Calculated properties

- LaCr2BO6 (space group R32): GGA-PBE maximum local spin moment 2.546 Bohr magnetons